Calculated properties

With r2SCAN, intrinsic part, bands filled at 300 K, we obtain for SrPd₂Ge₂ (I4/mmm) a spin Hall conductivity (r2SCAN) of 57 ħ/e S/cm and a r2SCAN spin Hall conductivity with spin polarization parallel to the spin current of 92 ħ/e S/cm.
Calculations on YPt₂Pb (P6₃/mmc) with r2SCAN, intrinsic part, bands filled at 300 K yield a spin Hall conductivity (r2SCAN) of 253 ħ/e S/cm and a r2SCAN spin Hall conductivity with spin polarization parallel to the spin current of 87 ħ/e S/cm.
With r2SCAN, intrinsic part, bands filled at 300 K, we obtain for AuSn₃Sb₆ (R3̄m) a spin Hall conductivity (r2SCAN) of 731 ħ/e S/cm and a r2SCAN spin Hall conductivity with spin polarization parallel to the spin current of 81 ħ/e S/cm.